* PtZnGa (P4/nmm): r²SCAN interband ε2 (0.5 eV) 28, interband ε2 (0.75 eV) 36, interband ε2 (1 eV) 37, interband ε2 (1.25 eV) 32, interband ε2 (1.5 eV) 23, interband ε2 (2 eV) 8.4
* ZrTa2Sn (Cmcm): r²SCAN interband ε2 (3 eV) 16, interband ε2 (5 eV) 12
* Eu3Pt7B2 (R-3m): r²SCAN interband ε2 (0.5 eV) 66, interband ε2 (0.75 eV) 52, interband ε2 (1 eV) 43, interband ε2 (1.25 eV) 39, interband ε2 (1.5 eV) 32, interband ε2 (2 eV) 17
* Hf3Ru4P4 (Immm): r²SCAN interband ε2 (3 eV) 18, interband ε2 (5 eV) 12
* TmCo2B2C (I4/mmm): r²SCAN interband ε2 (3 eV) 11, interband ε2 (5 eV) 5.7
* Ba2Au4GeSi3 (P-4m2): r²SCAN interband ε2 (3 eV) 10, interband ε2 (5 eV) 6.7
* SmPtAs (P63/mmc): r²SCAN interband ε2 (0.5 eV) 10, interband ε2 (0.75 eV) 33, interband ε2 (1 eV) 20, interband ε2 (1.25 eV) 23, interband ε2 (1.5 eV) 19, interband ε2 (2 eV) 15
* YGa2Sn (P4/mmm): r²SCAN interband ε2 (3 eV) 13, interband ε2 (5 eV) 6.9